compound & symmetry & case & functional & result & observed \\
\hline
Hf$_2$NbTiO$_8$ & No. 111 & uniaxial strain ∥ [001]: -1.6% & PBE & mean transverse strain ε$_{trans}$ 0.432 % & - \\
CsCl-type AgLa & Pm-3m & -1% biaxial strain in the (001) plane & PBE & N(E) within ~0.2 eV of E$_F$ 1.100 states/eV per atom; mean Fermi speed 4.392 10⁵ m/s; elastic strain energy 0.813 meV atom⁻¹; average in-plane stress (tensile positive) -0.333 GPa & - \\
NaScHf$_2$O$_6$ & Pmm2, #25 & on the lattice of NaLuHf2O6 & PBEsol & effective mass of electrons 0.79 m₀ & - \\
TaCo$_6$Ge$_6$ & No. 191 & - & LDA & formation energy -0.34 eV/atom & - \\
willemite-II silicon nitride & No. 220 & uniaxial strain ∥ [001]: +3% & PBE+D3(BJ) & elastic strain energy 6.214 meV atom⁻¹; uniaxial stress (tension positive) 7.029 GPa & - \\
fcc elemental silver & - & - & PBEsol & bulk elastic modulus 120 GPa & bulk modulus 102 GPa (cubic, 298 K, adiabatic) \\
Ca$_2$Si$_2$S$_3$Te$_3$ & No. 12 & using the Cd$_2$Si$_2$S$_3$Te$_3$ cell parameters & rev-vdW-DF2 & computed energy band gap 0.00 eV & - \\
Ta$_2$As$_3$P & No. 8 & uniaxial strain ∥ [001]: +1% & PET-OMat-S (machine-learned potential) & elastic strain energy 1.208 meV atom⁻¹; uniaxial stress (tension positive) 2.144 GPa & - \\
BaCaW$_2$O$_8$ & No. 82 & P = 10 GPa & PBEsol & V/N 13.1 Å^3/atom & - \\
GaNbC$_2$ & No. 186 & biaxial ε$_∥$ = +1.5%, (11$\bar{2}$0) plane & WC & computed energy band gap 0.21 eV & - \\
Sb$_2$SeTe$_2$ & - & free-standing 2D crystal, biaxial strain ε$_∥$ = +4.8% & HSE06 & computed energy band gap 0.55 eV & - \\
ZrSeTe & - & free-standing 2D crystal, uniaxial strain ε$_{yy}$ = -1%, y in-plane and ⊥ shortest lattice vector & PBEsol & computed energy band gap 0.00 eV & - \\
Mo$_6$C$_5$ & No. 12 & - & PET-OMAD-S (machine-learned potential) & formation energy -0.06 eV/atom & - \\
AgCu2Sn & Fm-3m & - & LDA & computed energy band gap 0.00 eV & - \\
MnCoNi$_2$ & No. 47 & - & LDA & N(E) within ~0.4 eV of E$_F$ 1.373 states/eV per atom; highest spin magnetic moment among all atomic sites 2.757 μ_B & - \\
Co4HfZrSi4 & P4/mmm & +3.6% uniaxial strain along [110] & PBEsol & N(E) within ~0.2 eV of E$_F$ 0.640 states/eV per atom; elastic strain energy 14.55 meV atom⁻¹; uniaxial stress (tension positive) 9.143 GPa & - \\
Ta5CN4 & R-3m & at 4.5 GPa & SevenNet-l3i5 (machine-learned potential) & V/N 10.8 Å^3/atom & - \\
Sb2Se2Te & R3m & -2% biaxial strain in the (0001) plane & PET-OMat-S+D3(BJ) (machine-learned potential) & elastic strain energy 4.352 meV atom⁻¹; average in-plane stress (tensile positive) -1.308 GPa & - \\
Ba$_2$CaTeO$_6$ & No. 87 & - & PBE+U & computed minimum direct energy gap 3.114 eV & - \\
RuFe & No. 65 & - & SevenNet-l3i5 (machine-learned potential) & V/N 12.3 Å^3/atom & - \\
WMo$_3$S$_8$ & No. 25 & biaxial ε$_∥$ = +2.4%, (010) plane & PBE+D3(BJ) & maximum distance from W to its first-shell neighbors 2.421 Å; strain perpendicular to the (010) plane -0.776 % & - \\
beta-tin(II) sulfide & No. 63 & biaxial ε$_∥$ = -1.5%, (100) plane & PBEsol & unit cell dimension a 4.077 Å; unit cell dimension b 11.11 Å; length of lattice vector c 3.974 Å; D$_{calc}$ 5.562 g/cm3; mean nearest-neighbour distance 2.583 Å; minimum distance from Sn to its nearest neighbors 2.583 Å & unstrained SnS (herzenbergite, Pnma): density 5.197 g/cm³ (calculated from cell, X-ray) \\
Mo$_2$WN$_3$ & No. 187 & - & PBE & computed energy band gap 0.00 eV & - \\
Pb$_6$GaBi & No. 166 & - & rev-vdW-DF2 & N(E) within ~0.2 eV of E$_F$ 0.627 states/eV per atom & - \\